First-principles data

r²SCAN run on Hf2AlSi2 in Immm (remark: without LO-TO splitting) finished: highest Γ-point phonon frequency = 457 cm-1
PBEsol+SOC run on Ni4Au in R-3m, at 8 GPa finished: magnetic moment per atom = 0.46 μB/atom
r2SCAN+D3(BJ) run on H2InBr5 in P1 finished: density = 3.754 g/cm³, average nearest-neighbor distance = 1.919 Å, unit-cell edge length a = 5.430 Å, b-axis lattice constant = 6.902 Å, lattice parameter c = 7.090 Å, ⟨d⟩ from the In site to its 4 NNs = 2.540 Å
r²SCAN run on Sc3SbS3 in Cm finished: ⟨d⟩ from the Sc site to its 4 NNs = 2.583 Å
DD-r2SCANH run on OF2 in I41/amd, at 0.5 GPa finished: calculated energy gap = 11.88 eV
r²SCAN run on Li4Si2SeS5 in P1 finished: cell volume per atom = 20.1 Å³/atom
rVV10 run on SnGeSeTe in Pmc21 finished: unit-cell edge length a = 4.199 Å, b-axis lattice constant = 4.862 Å, lattice parameter c = 11.64 Å, density = 5.561 g/cm³, average nearest-neighbor distance = 2.759 Å
r²SCAN run on MoCo2Al3 in P4/mmm finished: heat of formation = -0.40 eV/atom